Calculated properties

Within r2SCAN, Sc2Mg5Al [Amm2] is found to have a compression modulus of 52 GPa.
Within r²SCAN+U shifted to the HSE06 gap, In3CrF6 [R-3, no. 148] is found to have a static refractive index n(0) of 2.30, a high-frequency dielectric constant of 5.31, a refractive index at 589 nm of 2.75, a double refraction at long wavelengths of 0.215, a Δn(589 nm) of 0.412 and a direct absorption onset at α = 1 μm⁻¹ of 2.14 eV.